Computed values

crystal & symmetry & system & functional & result \\
\hline
KCuS & Cmcm & - & HSE06 & average volume per atom 32.2 A^3/atom \\
LaHS2 & P21/m & ε = -3% along [100], all other strain components zero & PBEsol & lowest Γ-point phonon frequency excluding acoustic modes (imaginary reported as negative) -190.0 cm-1 \\
Cd3ZnS2Te2 & P3m1 & at 3 GPa & Stillinger-Weber (force field) & lowest Γ-point phonon frequency excluding acoustic modes (imaginary reported as negative) 44.63 cm-1 \\
BaGa4Zn3 & P4/mmm & - & PBEsol & C33 112.5 GPa; C44 34.22 GPa; ν_VRH 0.294; speed of sound (longitudinal, polycrystalline) 3.877 km s⁻¹; vt (polycrystal) 2.093 km s⁻¹; Debye temperature ΘD from the average sound velocity 257.6 K \\